the gas-phase dissociation SbCl3(py) → SbCl2(py) + Cl, py: pyridine; r2SCAN-D4//ωB97X-D3(BJ) (remark: not checked against measurements); bond dissociation energy at 0 K: 3.49 eV
TaF₄(NiPr₂)(g) dissociating to TaF₄(g) and NiPr₂(g); ωB97M-V//ωB97X-D3(BJ) (remark: not checked against measurements); bond dissociation energy at 0 K: 3.78 eV
gas-phase dissociation Co(CO)(NO)(NCMe) → Co(CO)(NO) + MeCN, NCMe: acetonitrile; CCSD(T)//ωB97X-D3(BJ) (remark: not checked against measurements; some of this molecule's thresholds have a large triples correction); bond dissociation energy at 0 K: 1.41 eV
gas-phase dissociation MnCp(C2H4)(CO)2 → Mn(C2H4)(CO)2 + Cp; r2SCAN-D4//ωB97X-D3(BJ) (remark: not checked against measurements; the double hybrid and the other functionals disagree); bond dissociation energy at 0 K: 3.75 eV
gas-phase dissociation WCl4(OiPr)2 → WCl4(OiPr) + OiPr; r2SCAN-D4//ωB97X-D3(BJ) (remark: not checked against measurements); bond dissociation energy at 0 K: 3.17 eV
gas-phase dissociation Sn(dmae)2 → Sn(dmae) + dmae, dmae: 2-dimethylaminoethoxo; ωB97M-V//ωB97X-D3(BJ) (remark: not checked against measurements); bond dissociation energy at 0 K: 4.07 eV
gas-phase dissociation W(CO)5(SMe2) → W(CO)4(SMe2) + CO; r2SCAN-D4//ωB97X-D3(BJ) (remark: not checked against measurements); bond dissociation energy at 0 K: 1.94 eV
gas-phase dissociation SbH2(NHtBu) → SbH(NHtBu) + H; ωB97M-V//ωB97X-D3(BJ) (remark: not checked against measurements); bond dissociation energy at 0 K: 2.64 eV